Lu2TaNbO8 [I-4] was studied in PBEsol (remark: doubtful: the cell and its end members may not have kept one structure), where its E$_{mix}$ (ref. LuNbO$_4$ and LuTaO$_4$, both I41/a) equals 0.134 meV per atom.